First-principles data

RPBE//rev-vdW-DF2 run on the reaction Cu(hfac)(vtms)* → Cu(vtms)* + hfac* on Al/Cu-terminated η2-CuAl(001) (axes b < c < a), hfac: hexafluoroacetylacetonate, vtms: vinyltrimethylsilane, SiC5H12 (remark: it probably has a faster way to split) finished: activation barrier relative to the adsorbed reactant = 0.04 eV, TS energy vs. gas-phase reactant = -1.22 eV
r2SCAN+rVV10 run on Br substitutional at the Se site of freestanding single-layer InSe (remark: such values missed their lab check) finished: (+/-) transition level above the valence band = 1.70 eV, (+/-) transition level below the conduction band = 0.37 eV, charge-state transition energy E(+1/-1) on the absolute vacuum scale = -4.57 eV